Relaxed structures from a DFT study of the reaction Al(CH3)3* → Al(CH3)2* + CH3* on Rh(211) precovered with 7.5 CH3 per nm²

They can include metastable forms and reference structures, such as a clean host or a free molecule. Learned potentials proposed many of the starting structures, and made any amorphous part.

A slab (C8H24Rh72), relaxed in rev-vdW-DF2 with the first 36 atoms held:
104
Lattice="10.4379 0 0 -2.0876 10.227 0 0 0 25" pbc="T T F"
Rh 9.394 0.852 6
Rh 7.307 2.557 6
Rh 5.219 4.261 6
Rh 3.131 5.966 6
Rh 1.044 7.67 6
Rh -1.044 9.375 6
Rh 3.479 0 6.778
Rh 1.392 1.704 6.778
Rh -0.696 3.409 6.778
Rh 7.654 5.114 6.778
Rh 5.567 6.818 6.778
Rh 3.479 8.523 6.778
Rh 5.915 0.852 7.556
Rh 3.827 2.557 7.556
Rh 1.74 4.261 7.556
Rh -0.348 5.966 7.556
Rh 8.002 7.67 7.556
Rh 5.915 9.375 7.556
Rh 0 0 8.334
Rh 8.35 1.704 8.334
Rh 6.263 3.409 8.334
Rh 4.175 5.114 8.334
Rh 2.088 6.818 8.334
Rh 0 8.523 8.334
Rh 2.436 0.852 9.112
Rh 0.348 2.557 9.112
Rh 8.698 4.261 9.112
Rh 6.611 5.966 9.112
Rh 4.523 7.67 9.112
Rh 2.436 9.375 9.112
Rh 6.959 0 9.89
Rh 4.871 1.704 9.89
Rh 2.783 3.409 9.89
Rh 0.696 5.114 9.89
Rh -1.392 6.818 9.89
Rh 6.959 8.523 9.89
Rh 5.219 4.258 10.636
Rh -1.053 9.362 10.638
Rh 9.375 0.841 10.659
Rh 7.303 2.539 10.666
Rh 3.118 5.957 10.667
Rh 1.038 7.648 10.657
Rh 1.374 1.685 11.387
Rh 9.725 3.386 11.399
Rh 7.649 5.103 11.431
Rh 5.558 6.802 11.434
Rh 3.466 8.501 11.397
Rh 1.377 10.202 11.388
Rh 5.902 0.862 12.218
Rh 3.826 2.557 12.186
Rh 1.747 4.263 12.196
Rh -0.328 5.956 12.209
Rh 8.006 7.67 12.187
Rh 5.91 9.389 12.213
Rh 6.254 3.426 12.973
Rh 4.19 5.093 12.987
Rh -0.012 8.511 13.013
Rh 8.346 10.209 13.015
Rh 2.098 6.819 13.142
Rh 8.356 1.711 13.152
Rh 2.399 0.797 13.671
Rh 0.396 2.518 13.673
Rh 8.707 4.274 13.739
Rh 4.543 7.669 13.739
Rh 2.394 9.394 13.671
Rh 6.61 5.951 13.857
Rh 4.827 1.692 14.427
Rh 2.788 3.31 14.442
Rh 0.666 4.982 14.514
Rh -1.367 6.803 14.461
Rh 6.944 8.523 14.463
Rh 4.752 10.151 14.518
C 2.766 7.011 15.15
C 8.409 2.42 15.157
H 8.33 3.519 15.475
H 3.859 7.145 15.467
H 7.469 2.013 15.584
H 2.545 6.012 15.582
H 9.281 2.021 15.696
H 2.207 7.793 15.687
H 6.141 4.362 15.916
C 6.321 5.445 15.864
H -0.312 8.529 16.147
C 3.749 2.727 16.219
C -0.531 7.455 16.234
C 7.418 9.443 16.247
H -1.981 9.797 16.2
H 5.449 5.986 16.258
H 4.64 2.024 16.353
H 8.835 0.044 16.493
C 0.543 4.29 16.489
H 7.21 5.708 16.456
H 0.376 6.908 16.51
C 4.152 9.868 16.504
H 0.622 3.2 16.596
H 3.063 9.778 16.631
H 4.077 3.675 16.672
H 2.943 2.253 16.801
H 4.638 8.942 16.845
H -0.441 4.623 16.854
H -1.322 7.274 16.979
H 7.307 8.633 16.987
H 6.609 0.489 17.101
H 1.339 4.771 17.079
